First-principles data

Within rev-vdW-DF2, Si(CH3)2(N(C(CH3)(NCH(CH3)2))(CH(CH3)2)) adsorbed on Cu(111) is found to have a d_min(N–Cu), adsorbate N to surface Cu of 2.12 Å, a d_min(Si–Cu), adsorbate Si to surface Cu of 2.48 Å, a maximum C–C bond distance in the adsorbate of 1.53 Å, a d_max(C-N) within the adsorbate of 1.50 Å, a N–Si bond length in the adsorbate of 1.82 Å and a Si–C bond length in the adsorbate of 1.90 Å.